First-principles data

Crystal, Method, Remark, Binding energy for neutral pair from neutral constituents (positive means attraction) [eV]
substitutional Zr on the Mo site next to S vacancy in freestanding 2H-MoS₂ monolayer, r²SCAN+rVV10, not checked against measurements, 0.34